crystal, system, functional, remark, result
amorphous oxide of In and Ga in the atomic ratio 1:5, "O atom (bonded to 3 Ga; 3.19 Å from the defect) at an O vacancy (charge +2; the missing O was bonded to 3 Ga; nearest metals Ga at 1.9 Å, Ga at 1.9 Å, Ga at 2.0 Å, Ga at 3.5 Å and Ga at 3.6 Å)", DFT-r2SCAN, such values missed their lab check; a learned potential made the glass, ¹⁷O QCC (C_Q) 6.75 MHz; η (EFG) 0.32
amorphous oxide of In and Ga in the atomic ratio 1:2, "O atom (bonded to 1 In and 2 Ga at 1.88 to 2.11 Å), defect-free, quenched sample 5", r2SCAN with semicore states, such values missed their lab check; a learned potential made the glass, ¹⁷O QCC (C_Q) 4.44 MHz
amorphous Ga-Zn oxide (Ga:Zn = 5:1), "O atom (bonded to 3 Ga; 2.90 Å from the defect) at an O vacancy holding one H (charge +1; as H on metal; the missing O was bonded to 2 Ga and 1 Zn; nearest metals Ga at 1.8 Å, Ga at 2.2 Å, Zn at 2.4 Å, Ga at 2.9 Å and Ga at 3.1 Å)", LAK on r2SCAN geometries, such values missed their lab check; a learned potential made the glass, ¹⁷O QCC (C_Q) 5.74 MHz
amorphous In-Ga-Zn-O (In:Ga:Zn = 1:3:6), "O atom (bonded to 2 Ga and 1 Zn; 3.13 Å from the defect) at an O vacancy holding one H (charge -1; as H on metal; the missing O was bonded to 1 Ga and 3 Zn; nearest metals Zn at 1.7 Å, Ga at 1.8 Å, Zn at 2.1 Å, Zn at 2.1 Å and Ga at 3.4 Å)", DFT-r2SCAN, "such values missed their lab check; a learned potential made the glass; it may ionize in a larger cell; metals trap two of the electrons, and in HSE06 such forms are almost never as stable as charge +1", ¹⁷O QCC (C_Q) 5.07 MHz; η (EFG) 0.55
amorphous oxide of Ga and Zn in the atomic ratio 1:1, "O atom (bonded to 1 Ga and 3 Zn; 3.42 Å from the defect) at interstitial H (charge -1; as H on metal; nearest metals Ga at 1.6 Å, Zn at 2.2 Å, Ga at 2.5 Å, Zn at 2.9 Å and Zn at 3.0 Å)", LAK on r2SCAN geometries, such values missed their lab check; a learned potential made the glass; usually not the lowest form at this charge, ¹⁷O QCC (C_Q) -3.72 MHz
amorphous In-Ga-Zn-O (In:Ga:Zn = 5:1:3), "O atom (bonded to 3 In and 1 Zn; 3.12 Å from the defect) at interstitial H (charge -1; as a hydroxyl; nearest metals Zn at 2.3 Å, In at 2.6 Å, Ga at 2.8 Å, In at 2.9 Å and Zn at 3.0 Å)", HSE06 on r2SCAN geometries, "such values missed their lab check; a learned potential made the glass; it may ionize in a larger cell; metals trap two of the electrons, and in HSE06 such forms are almost never as stable as charge +1", ¹⁷O QCC (C_Q) -2.11 MHz
amorphous In-Ga-Zn-O (In:Ga:Zn = 10:1:1), "O atom (bonded to 4 In; 2.28 Å from the defect) at an O vacancy (charge +2; the missing O was bonded to 4 In; nearest metals In at 2.2 Å, In at 2.4 Å, In at 2.7 Å, In at 2.8 Å and In at 3.5 Å)", LAK on r2SCAN geometries, "such values missed their lab check; a learned potential made the glass; the sign means little, as η is near 1", ¹⁷O QCC (C_Q) 1.39 MHz
amorphous In-Ga-Zn-O (In:Ga:Zn = 5:1:6), "O atom (bonded to 1 In and 2 Zn at 1.86 to 2.03 Å), defect-free, quenched sample 5", r2SCAN with semicore states, such values missed their lab check; a learned potential made the glass, ¹⁷O QCC (C_Q) 4.18 MHz
amorphous In-Zn oxide (In:Zn = 1:5), "O atom (bonded to 1 In and 3 Zn at 1.96 to 2.16 Å), defect-free, quenched sample 3", LAK on r2SCAN geometries, such values missed their lab check; a learned potential made the glass, ¹⁷O QCC (C_Q) -2.15 MHz
amorphous In-Ga-Zn oxide (In:Ga:Zn = 3:1:1), "O atom (bonded to 3 In and 1 Ga at 2.07 to 2.57 Å), defect-free, quenched sample 7", r2SCAN with semicore states, "such values missed their lab check; a learned potential made the glass; the sign means little, as η is near 1", ¹⁷O QCC (C_Q) 3.16 MHz
amorphous In-Ga-Zn-O (In:Ga:Zn = 3:1:2), "O atom (bonded to 4 In; 2.93 Å from the defect) at an O vacancy holding one H (charge +1; as H on metal; the missing O was bonded to 3 In and 1 Ga; nearest metals Ga at 1.9 Å, In at 2.2 Å, In at 2.3 Å, In at 2.7 Å and Zn at 3.0 Å)", HSE06 on r2SCAN geometries, such values missed their lab check; a learned potential made the glass, ¹⁷O QCC (C_Q) -2.44 MHz
amorphous Ga-Zn oxide (Ga:Zn = 1:5), "O atom (bonded to 1 Ga and 3 Zn at 1.93 to 2.16 Å), defect-free, quenched sample 6", LAK on r2SCAN geometries, "such values missed their lab check; a learned potential made the glass; the sign means little, as η is near 1", ¹⁷O QCC (C_Q) 3.83 MHz
amorphous In-Ga-Zn oxide (In:Ga:Zn = 1:4:1), "O atom (bonded to 3 Ga at 1.85 to 1.87 Å), defect-free, quenched sample 3", LAK on r2SCAN geometries, such values missed their lab check; a learned potential made the glass, ¹⁷O QCC (C_Q) 4.81 MHz
amorphous In-Ga-Zn-O (In:Ga:Zn = 1:1:4), "O atom (bonded to 1 In and 3 Zn; 3.85 Å from the defect) at an O vacancy (charge 0; the missing O was bonded to 4 Zn; nearest metals Zn at 1.6 Å, Zn at 1.9 Å, Zn at 1.9 Å, Zn at 3.0 Å and In at 3.6 Å)", DFT-r2SCAN, such values missed their lab check; a learned potential made the glass, ¹⁷O QCC (C_Q) -2.44 MHz; η (EFG) 0.86
amorphous In-Zn oxide (In:Zn = 5:1), "O atom (bonded to 4 In at 2.08 to 2.30 Å), defect-free, quenched sample 5", LAK on r2SCAN geometries, such values missed their lab check; a learned potential made the glass, ¹⁷O QCC (C_Q) 1.47 MHz
amorphous In-Ga-Zn-O (In:Ga:Zn = 3:2:1), "O atom (bonded to 3 In and 1 Zn; 2.37 Å from the defect) at an O vacancy holding one H (charge -1; as H on metal; the missing O was bonded to 2 In, 1 Ga and 1 Zn; nearest metals Zn at 1.8 Å, Ga at 2.0 Å, In at 2.2 Å, In at 2.6 Å and In at 3.3 Å)", HSE06 on r2SCAN geometries, "such values missed their lab check; a learned potential made the glass; it may ionize in a larger cell; metals trap two of the electrons, and in HSE06 such forms are almost never as stable as charge +1; includes a lasting rearrangement of the glass", ¹⁷O QCC (C_Q) -2.55 MHz
amorphous In-Ga-Zn-O (In:Ga:Zn = 1:3:2), "O atom (bonded to 1 In and 2 Ga; 3.55 Å from the defect) at interstitial H (charge +1; as a hydroxyl; nearest metals Zn at 2.2 Å, Zn at 2.4 Å, In at 2.6 Å, Zn at 2.6 Å and Ga at 2.9 Å)", HSE06 on r2SCAN geometries, such values missed their lab check; a learned potential made the glass, ¹⁷O QCC (C_Q) 5.02 MHz
amorphous In-Ga-Zn oxide (In:Ga:Zn = 2:1:2), "O atom (bonded to 1 Ga and 2 Zn at 1.80 to 1.98 Å), defect-free, quenched sample 6", r2SCAN with semicore states, such values missed their lab check; a learned potential made the glass, ¹⁷O QCC (C_Q) 5.17 MHz
amorphous In-Ga-Zn-O (In:Ga:Zn = 1:1:2), "O atom (bonded to 3 In; to 2 In and 1 Zn without the defect; 3.77 Å from the defect) at an O vacancy (charge +2; the missing O was bonded to 1 Ga and 2 Zn; nearest metals Zn at 2.4 Å, Zn at 2.5 Å, Ga at 3.0 Å, Zn at 3.1 Å and Ga at 3.3 Å)", DFT-r2SCAN, such values missed their lab check; a learned potential made the glass, ¹⁷O QCC (C_Q) 4.44 MHz; η (EFG) 0.55
amorphous In-Ga-Zn-O (In:Ga:Zn = 2:1:3), "O atom (bonded to 2 In and 1 Zn; 3.79 Å from the defect) at interstitial H (charge -1; as a hydroxyl; nearest metals Zn at 2.4 Å, Zn at 2.5 Å, Ga at 2.5 Å, In at 2.8 Å and Ga at 3.0 Å)", DFT-r2SCAN, "such values missed their lab check; a learned potential made the glass; metals trap two of the electrons, and in HSE06 such forms are almost never as stable as charge +1; includes a lasting rearrangement of the glass", ¹⁷O QCC (C_Q) 5.16 MHz; η (EFG) 0.35
amorphous Ga-Zn oxide (Ga:Zn = 1:2), "O atom (neighbours Zn at 1.89 Å (which has 4 O), Zn at 1.91 Å (4 O), Zn at 2.00 Å (3 O), Zn at 2.04 Å (4 O); 3.69 Å from the defect) at an O vacancy holding one H (charge -1; as H on metal; the missing O was bonded to 1 Ga and 3 Zn; nearest metals Ga at 1.8 Å, Zn at 2.1 Å, Zn at 2.2 Å, Zn at 2.8 Å and Zn at 3.2 Å)", DFT-r2SCAN, "such values missed their lab check; a learned potential made the glass; metals trap two of the electrons, and in HSE06 such forms are almost never as stable as charge +1; the sign means little, as η is near 1", ¹⁷O QCC (C_Q) -2.05 MHz; η (EFG) 0.95
a-InGaZnO4 at a low density of 5.24 g/cm³, "O atom (bonded to 1 In, 2 Ga and 1 Zn; to 1 In, 1 Ga and 1 Zn without the defect; 3.36 Å from the defect) at an O vacancy with one H 3.1 Å away (charge -1; as H on metal; the missing O was bonded to 1 In, 2 Ga and 1 Zn; the metals nearest to the vacant site are Zn at 1.6 Å, In at 2.0 Å, Ga at 2.3 Å, In at 3.2 Å and Ga at 3.4 Å)", LAK on r2SCAN geometries, "such values missed their lab check; a learned potential made the glass; it may ionize in a larger cell; metals trap two of the electrons, and in HSE06 such forms are almost never as stable as charge +1", ¹⁷O QCC (C_Q) -2.27 MHz
Ga2O3 with an amorphous structure, "O atom (bonded to 3 Ga; 3.34 Å from the defect) at interstitial H (charge +1; as a hydroxyl; nearest metals Ga at 2.3 Å, Ga at 2.4 Å, Ga at 2.7 Å, Ga at 2.7 Å and Ga at 3.0 Å)", HSE06 on r2SCAN geometries, such values missed their lab check; a learned potential made the glass, ¹⁷O QCC (C_Q) 5.80 MHz
amorphous oxide of In and Ga in the atomic ratio 3:1, "O atom (bonded to 2 In and 1 Ga; 3.99 Å from the defect) at interstitial H (charge +1; as a hydroxyl; nearest metals In at 2.4 Å, In at 2.4 Å, In at 2.8 Å, In at 2.9 Å and In at 2.9 Å)", HSE06 on r2SCAN geometries, "such values missed their lab check; a learned potential made the glass; the sign means little, as η is near 1", ¹⁷O QCC (C_Q) 4.12 MHz
amorphous oxide of In and Zn in the atomic ratio 1:2, "O atom (bonded to 2 In and 2 Zn; to 2 In and 1 Zn without the defect; 3.84 Å from the defect) at interstitial H (charge -1; as a hydroxyl; nearest metals Zn at 2.3 Å, Zn at 2.4 Å, In at 2.8 Å, Zn at 3.0 Å and In at 3.0 Å)", LAK on r2SCAN geometries, "such values missed their lab check; a learned potential made the glass; it may ionize in a larger cell; metals trap two of the electrons, and in HSE06 such forms are almost never as stable as charge +1", ¹⁷O QCC (C_Q) 2.22 MHz
amorphous oxide of In and Ga in the atomic ratio 2:1, "O atom (bonded to 3 In and 1 Ga at 1.89 to 2.41 Å), defect-free, quenched sample 3", LAK on r2SCAN geometries, such values missed their lab check; a learned potential made the glass, ¹⁷O QCC (C_Q) 2.79 MHz
amorphous oxide of In and Zn in the atomic ratio 2:1, "O atom (bonded to 3 In at 2.04 to 2.12 Å) (the higher in coupling of 2 such), defect-free, quenched sample 3", r2SCAN with semicore states, such values missed their lab check; a learned potential made the glass, ¹⁷O QCC (C_Q) 3.98 MHz
amorphous In-Ga-Zn-O (In:Ga:Zn = 1:2:1), "O atom (bonded to 2 In, 1 Ga and 1 Zn; 3.06 Å from the defect) at interstitial H (charge -1; as a hydroxyl; nearest metals Ga at 2.5 Å, In at 2.7 Å, In at 3.0 Å, Ga at 3.1 Å and Zn at 3.1 Å)", LAK on r2SCAN geometries, "such values missed their lab check; a learned potential made the glass; it may ionize in a larger cell; metals trap two of the electrons, and in HSE06 such forms are almost never as stable as charge +1", ¹⁷O QCC (C_Q) -1.86 MHz
amorphous In2O3, "O atom (bonded to 4 In at 2.08 to 2.29 Å) (the lower in coupling of 2 such), defect-free, quenched sample 6", LAK on r2SCAN geometries, such values missed their lab check; a learned potential made the glass, ¹⁷O QCC (C_Q) -2.10 MHz
amorphous oxide of Ga and Zn in the atomic ratio 2:1, "O atom (bonded to 2 Ga and 1 Zn; 2.66 Å from the defect) at an O vacancy holding one H (charge +1; as H on metal; the missing O was bonded to 2 Ga and 2 Zn; nearest metals Ga at 2.2 Å, Zn at 2.4 Å, Ga at 2.4 Å, Zn at 2.6 Å and Ga at 3.5 Å)", LAK on r2SCAN geometries, such values missed their lab check; a learned potential made the glass, ¹⁷O QCC (C_Q) 5.22 MHz
amorphous oxide of In and Ga in the atomic ratio 1:1, "O atom (bonded to 2 In and 1 Ga; 2.41 Å from the defect) at interstitial H (charge -1; as H on metal; nearest metals Ga at 1.6 Å, In at 2.0 Å, Ga at 2.7 Å, In at 2.7 Å and Ga at 3.3 Å)", DFT-r2SCAN, such values missed their lab check; a learned potential made the glass; usually not the lowest form at this charge, ¹⁷O QCC (C_Q) 3.71 MHz; η (EFG) 0.85
amorphous In-Ga-Zn-O (In:Ga:Zn = 2:3:1), "O atom (bonded to 1 In, 1 Ga and 1 Zn; 2.83 Å from the defect) at interstitial H (charge -1; as H on metal; nearest metals Ga at 1.7 Å, Zn at 1.7 Å, Ga at 2.5 Å, In at 3.5 Å and In at 3.6 Å)", DFT-r2SCAN, such values missed their lab check; a learned potential made the glass; usually not the lowest form at this charge; includes a lasting rearrangement of the glass, ¹⁷O QCC (C_Q) -5.89 MHz; η (EFG) 0.82